First-principles data

Q: What does RPA@r²SCAN give for LaNbP2 (space group R-3m, rhombohedral) (remark: doubtful: it includes the strain energy of another functional's geometry)?
A: The E_form is -1.14 eV/atom.

Task: estimate the rMS-RPBEl result for MnTe2 (space group R-3m, rhombohedral) (-0.8% biaxial strain in the (0001) plane).
Answer: net magnetization 1.03 Bohr magnetons per atom

Q: What does r²SCAN+rVV10 give for ZrSnSe4 (space group P2/m, monoclinic)?
A: The near-Fermi-level density of states (DOS, window half-width ≈ 0.2 eV) is 0.169 states/eV per atom.

Task: estimate the DFT (PBEsol) result for KAgCl3 (space group R-3c, rhombohedral) (started as R3c).
Answer: near-Fermi-level density of states (DOS, window half-width ≈ 0.2 eV) 0.254 states/eV per atom and relative energy vs. the R-3c polymorph 0.00 meV/atom

Q: What does DFT (PBEsol) give for W3Ti2Si2C7 (space group R3m, rhombohedral) (+1% uniaxial strain along [0001])?
A: The V/N is 12.1 Å^3/atom.

Q: What does DFT-LDA give for TiMo3Se2Te6 (space group P3m1)?
A: The near-Fermi-level density of states (DOS, window half-width ≈ 0.4 eV) is 0.282 states/eV per atom.

Q: What does r2SCAN meta-GGA give for Hf5Mn4Cu (space group P4/mmm, tetragonal)?
A: The near-Fermi-level density of states (DOS, window half-width ≈ 0.2 eV) is 1.229 states/eV per atom, the degree of spin polarisation around EF is -52.23 % and the maximum spin magnetic moment on a single atom is 3.365 Bohr magnetons.

Q: What does DFT (PBEsol) give for ZrTiV3Co (space group R3m, rhombohedral)?
A: The near-Fermi-level density of states (DOS, window half-width ≈ 0.2 eV) is 0.885 states/eV per atom.

Q: What does r2SCAN meta-GGA give for Au2CuSn (space group Fm-3m, cubic) (at 2 GPa)?
A: The lowest q = 0 optical phonon frequency ν_opt (minus sign if imaginary) is 79.60 cm^-1.

Q: What does r²SCAN+D4 give for C22H12S2 (space group P21, monoclinic) (at 4 GPa)?
A: The electron band mass is 1.51 m0.

Task: estimate the HSE06 hybrid DFT result for BaMn2F6 (space group P-31m, trigonal).
Answer: V/N 16.8 Å^3/atom

Q: What does r2SCAN meta-GGA give for Li2PbNb2O7 (space group I4/mmm)?
A: The electron band mass is 0.47 m0.

Q: What does HSE06 hybrid DFT give for Au3BrI2 (space group Imm2, orthorhombic)?
A: The theoretical bandgap energy is 1.05 eV.

Q: What does r²SCAN+D3(BJ) give for HfSnS3Se (space group Cm)?
A: The V/N is 23.7 Å^3/atom.

Q: What does HSE06 hybrid DFT give for ordered In0.75Ga0.25P0.25As0.75 (space group R3m, rhombohedral) (at 4 GPa)?
A: The theoretical bandgap energy is 0.63 eV.

Q: What does MS-PBEl give for HfTaSe4 (space group P-3m1) (+1% biaxial strain in the (0001) plane)?
A: The near-Fermi-level density of states (DOS, window half-width ≈ 0.2 eV) is 0.403 states/eV per atom.

Q: What does DFT (PBEsol) give for BaSrPCl (space group R3m)?
A: The E_form is -1.70 eV/atom.

Q: What does PET-OMat-S (machine-learned potential) give for BaGd2Se3 (space group P-3m1, trigonal) (remark: not the ground state)?
A: The elastic tensor component C44 is 45.78 GPa, the Poisson's ratio from the Hill-averaged bulk and shear moduli is 0.265, the polycrystalline longitudinal sound velocity is 3.693 km s⁻¹, the vt (polycrystal) is 2.089 km s⁻¹ and the ΘD (elastic) is 226.8 K.

Task: estimate the r2SCAN meta-GGA result for Ga2AlB2N5 (space group R3m, rhombohedral) (at 9 GPa).
Answer: (V − V0)/V0 -3.494 %

Task: estimate the r2SCAN meta-GGA result for ordered NaBa0.5Sr0.5BO3 (space group Cm, monoclinic) (+2% biaxial strain in the (100) plane, other dimensions held).
Answer: theoretical lowest direct bandgap 4.247 eV

Task: estimate the BEEF-vdW result for Mg3InSn4 (space group Pmmm, orthorhombic).
Answer: near-Fermi-level density of states (DOS, window half-width ≈ 0.2 eV) 0.473 states/eV per atom

Task: estimate the DD-r²SCANH+SOC result for C4H4I2CdN2 (space group C2/c).
Answer: theoretical lowest direct bandgap 3.841 eV

Task: estimate the HSE06 hybrid DFT result for PbZn3SSe3 (space group Pmm2, orthorhombic) (+1% uniaxial strain along [010]).
Answer: a 4.055 angstrom, unit-cell edge length b 8.942 angstrom, unit cell dimension c 5.653 angstrom, density ρ 5.446 g/cc, mean NN distance 2.505 angstrom and shortest Zn–neighbor distance in the first coordination shell 2.402 angstrom

Task: estimate the HSE06 hybrid DFT result for KMgBiI6 (space group P312) (+1.5% biaxial strain in the (0001) plane, other dimensions held).
Answer: mean NN distance 3.043 angstrom, shortest Mg–neighbor distance in the first coordination shell 2.947 angstrom and longest Mg bond length in the first coordination shell 2.947 angstrom

Q: What does HLE16 give for Na2LiWO3Cl3 (space group R3, rhombohedral) (remark: doubtful)?
A: The hole effective mass (harmonic mean over directions) is 1.718 m0.

Task: estimate the r2SCAN meta-GGA result for ordered Sc0.6In0.2Al0.2N (space group R3m, rhombohedral) (at 6 GPa).
Answer: electron band mass 0.49 m0

Q: What does HSE06 hybrid DFT give for Bi8O8Te3S (space group P4/mmm, tetragonal) (+3% shear strain between [110] and [001])?
A: The theoretical lowest direct bandgap is 1.325 eV.

Q: What does evGW0@r²SCAN give for Pb3CdS2Se2 (space group R3m, rhombohedral) (-2.25% biaxial strain in the (11-20) plane)?
A: The theoretical lowest direct bandgap is 0.921 eV.

Task: estimate the MACE-MPA-0 (machine-learned potential) result for Sc3ZrPt2 (space group P4/mmm, tetragonal).
Answer: B0 98 GPa

Task: estimate the DFT (PBEsol) result for Hg4SnSe2Te3 (space group Imm2).
Answer: V/N 26.0 Å^3/atom

Q: What does PET-OMat-S (machine-learned potential) give for HfPdHg2 (space group P4/mmm, tetragonal) (remark: without LO-TO splitting)?
A: The maximum zone-center phonon frequency (no LO-TO splitting) is 119 cm^-1.

Task: estimate the OFR2 result for HgRu2P (space group Cmcm) (remark: doubtful: it includes the strain energy of another functional's geometry).
Answer: E_form -0.15 eV/atom